PET-OMAD-S (machine-learned potential) predicts that Ge5 Sn7 (Cm, #8) (remark: without LO-TO splitting) has a top zone-centre optical mode of 178 cm^-1.
MACE-MPA-0 (machine-learned potential) gives Fe3Co4Si (I41/amd) a heat of formation of -0.20 eV/atom.
r²SCAN+SOC predicts that CrRuGa (P3m1) has a magnetization M of 0.96 μB/atom.
r²SCAN predicts that N3 Sc2 Ti1 (P-3m1, #164) (lattice fixed to that of Sc2HfN3) has a density of states within about 0.2 eV of the Fermi energy of 0.254 states/eV per atom.